With Boltzmann equation in r²SCAN, we obtain for AgZn2GaSe4 (space group I-42m) a relative coherence contribution to the lattice thermal conductivity at 300 K (BTE, r2SCAN) of 4.14 %, a κL anisotropy (max/min) at 300 K from the r²SCAN phonon BTE of 1.07, a lattice thermal conductivity along the least conductive direction at 300 K (BTE, r2SCAN) of 2.80 W/m-K, a r2SCAN BTE mode-averaged phonon linewidth normalized by frequency at 300 K of 2.13 % and an average lattice thermal conductivity at 300 K from the Boltzmann transport equation with r2SCAN of 2.93 W/m-K.
Calculations on Ca2ZrO4 (space group C2/m) with DD-RSH-CAM with spin-orbit coupling yield a theoretical bandgap of 6.37 eV.
With r²SCAN+rVV10, we obtain for ZrCoGe2 (space group P4/nmm) a density ρ of 7.68 g/cc, an energy relative to competing phases of 28 meV atom⁻¹, an E_coh per atom of 5.30 eV per atom and a DOS at EF of 0.43 per eV per atom.
Calculations on SrCaSi (space group Pnma) with r²SCAN+U yield a density ρ of 2.85 g/cc and an energy relative to competing phases of -19 meV atom⁻¹.
Calculations on BaPdSn (space group Pnma) with DFT-r2SCAN yield a formation energy from the elements of -0.74 eV per atom.
Calculations on Y6TeO12 (space group R-3) with r²SCAN+rVV10 yield a maximum acousto-optic figure of merit M2 for longitudinal waves of 0.24 10⁻¹⁵ s³/kg, a max. Brillouin FOM (n⁷p²/ρv) of 21.5 10⁻⁹ m² s/kg, a pressure derivative of the average refractive index (dn/dP) of 0.41 10⁻³ per GPa and a maximum stress-optic constant C of 4.50 per TPa.
With r²SCAN+rVV10, we obtain for the (10-17) surface plane of In2BiTe (space group R-3m) a surface energy per unit area of 0.48 J/m2.
With DFT-HSE06, we obtain for ScAsO3 (space group R3m) a mean atomic volume of 14.6 A^3/atom.